1. GaNi6Mn (space group P4/mmm, no. 123), Mo_Mn defect, 1 in 4: PBEsol DOS near EF (about ±0.4 eV) 1.010 states/eV per atom, near-EF spin polarization 9.27 %, net magnetic moment of the simulation cell (spin only) 13.85 μB, maximum atom-resolved spin moment 3.061 μB
2. In2PtSc (100) (space group I4/mmm, no. 139), 4.5 Å film: HSE06 computed bandgap energy 0.0 eV
3. V4AuC2S (space group P-6m2): BEEF-vdW DOS near EF (about ±0.4 eV) 0.701 states/eV per atom
4. MoCrMnAl (space group F-43m): PBEsol atomic volume 13 Å³/atom